{"compound": "cubic silicon carbide", "space_group": "F-43m", "system": "lattice C atom given an initial recoil energy, [-0.2 -1 -0.57] recoil in a 184-atom cell at 0 K, 4-fold Si coordination, launched 29° from the vector to a bonded neighbour, initial line of flight passing 0.9 Å from the Si atom 1.6 Å ahead", "method": "r2SCAN molecular dynamics", "maximum PKA displacement at a recoil energy of 35.7 eV [Å]": 2.62, "maximum PKA displacement at a recoil energy of 42.8 eV [Å]": 2.53, "maximum PKA displacement at a recoil energy of 51.4 eV [Å]": 2.61, "maximum PKA displacement at a recoil energy of 61.6 eV [Å]": 2.72, "maximum PKA displacement at a recoil energy of 74 eV [Å]": 2.87, "maximum PKA displacement at a recoil energy of 81 eV [Å]": 5.17}